First-principles data

Compound & Symmetry & System & Method & Remark & Result \\
\hline
AlSe & #166 & - & HSE06+D3 & - & volume 24.0 Å³ per atom \\
Ca$_{3}$Al & #176 & - & r²SCAN & - & volume 33.5 Å³ per atom \\
Zn$_{2}$TeSe & #160 & - & strained cells' levels (r2SCAN, without spin-orbit coupling) & - & electrons' deformation potential 5.1 eV \\
BaGa$_{2}$Se$_{4}$ & #66 & - & HSE06 & - & volume 29.6 Å³ per atom \\
Ba$_{2}$CuScO$_{4}$ & #123 & - & r2SCAN+U+rVV10 & - & lattice thermal conductivity along a at 300 K by the Boltzmann equation in r2SCAN+U 4.78 W/(m K); lattice thermal conductivity along b at 300 K by the Boltzmann equation in r2SCAN+U 4.78 W/(m K); lattice thermal conductivity along c at 300 K by the Boltzmann equation in r2SCAN+U 3.68 W/(m K); share of the heat-carrying phonons' scattering that is by four-phonon collisions at 300 K by the Boltzmann equation in r2SCAN+U 10.9 %; free path beyond which half of the heat is carried at 300 K by the Boltzmann equation in r2SCAN+U 12.1 nm; mean lattice thermal conductivity with one isotope of each element at 300 K by the Boltzmann equation in r2SCAN+U 4.43 W/(m K) \\
ErMgAg & #189 & - & isotropic Eliashberg theory in r2SCAN & - & superconducting temperature by isotropic Eliashberg theory in r2SCAN, with any correction for spin-orbit coupling 0.3 K \\
orthorhombic LaFeO$_{3}$ & - & - & HSE06 & - & calculated band gap 3.66 eV \\
SrLaGaO$_{4}$ (010) surface & #63 & - & r²SCAN & - & surface energy 0.95 J/m² \\
Na3MoO4 & Pmn21 & - & Boltzmann equation in r2SCAN+U & - & share of the lattice thermal conductivity that is tunnelling between modes at 300 K by the Boltzmann equation in r2SCAN+U 13.00 %; mean width of the phonons, as a share of their frequency, at 300 K by the Boltzmann equation in r2SCAN+U 3.30 % \\
half-Heusler MgPdSb & - & - & r²SCAN & - & spin polarisation of the current, negative for the minority spin 0.00 %; lowest plasma frequency of any direction 6.33 eV; highest plasma frequency of any direction 6.33 eV; resistivity times mean free path 11.4 10⁻¹⁶ Ω m²; resistivity times mean free path, along the best axis 11.4 10⁻¹⁶ Ω m²; resistivity times mean free path, along the worst axis 11.4 10⁻¹⁶ Ω m² \\
AgCuHgSiS4 & I-4 & (101) surface & r²SCAN & - & surface energy 0.39 J/m² \\
PrYCo$_{4}$ & #216 & - & r²SCAN & 4f moments left out; the magnetic order is undecided & largest atomic moment 1.44 μB; magnetisation 0.48 T; size of the spin polarisation at Fermi level 83 %; lead of parallel spins over the best other order 2 meV per magnetic atom \\
K$_{2}$PdP$_{2}$ & #63 & - & HSE06 & - & calculated band gap 1.78 eV \\
GaSiP & #44 & - & r2SCAN+rVV10 & - & density 3.55 g/cm³; energy above competing phases 43 meV/atom; cohesive energy 4.10 eV/atom \\
Ba$_{2}$ZnN$_{2}$ & #139 & - & r²SCAN & - & energy of formation -0.61 eV per atom \\
RaCr$_{2}$O$_{6}$ & #12 & - & r2SCAN+U & - & largest atomic moment 0.86 μB; magnetisation 0.17 T \\
PdSnS & P213 & - & PBEsol, with HSE06's band energies & - & holes' density-of-states mass on HSE06's bands 1.50 mₑ; weighted electron mobility, the mobility times the density-of-states mass to the power 3/2 290 cm²/(V s) \\
wurtzite-derived Zn$_{3}$WN$_{4}$ (120) surface & - & - & r2SCAN+rVV10 & - & surface energy 1.31 J/m² \\
In$_{7}$GaP$_{8}$ & #216 & - & AMSET without the carriers' screening of phonons (r2SCAN's bands fitted to HSE06's, with spin-orbit coupling) & - & share of polar phonons in the pure crystal's scattering of electrons at 900 K 95 %; ratio of the best axis's peak power factor with electrons at 900 K by AMSET to the worst axis's at that doping 1.0; peak power factor with electrons at 900 K by AMSET along the best axis 9.5 μW/(cm K²); conductivity with 10¹⁹ electrons per cm³ at 900 K by AMSET 315 S/cm; mobility with 10¹⁹ electrons per cm³ at 900 K by AMSET 197 cm²/(V s) \\
Th$_{4}$SiAs$_{3}$ & #13 & - & r²SCAN & - & plasma energy in r2SCAN 4.00 eV; resistivity at 300 K of a square wire 8 nm wide in r2SCAN 43.8 μΩ cm; phonon-limited resistivity at 77 K by Ziman's formula 3.89 μΩ cm; Drude lifetime of the electrons at 300 K in r2SCAN 13.8 fs; rise of the phonon-limited resistivity with temperature at 300 K in r2SCAN 0.357 % per K; ratio of the highest to the lowest resistivity by direction in r2SCAN 1.32 \\
ScB$_{3}$O$_{6}$ & #72 & - & HSE06 & - & calculated least direct gap 5.83 eV; density 3.24 g/cm³; energy above competing phases 72 meV/atom \\
HgGa$_{2}$Se$_{2}$ & #166 & - & r2SCAN+D4 & - & bulk modulus 24 GPa \\
TmFe5B2 & Immm & - & r²SCAN & 4f moments left out & largest atomic moment 2.33 μB; magnetisation 1.34 T; size of the spin polarisation at Fermi level 3 %; lead of parallel spins over the best other order 130 meV per magnetic atom \\
CaHo$_{2}$Zn$_{3}$ (102) surface & #123 & - & r²SCAN & - & surface energy 1.17 J/m² \\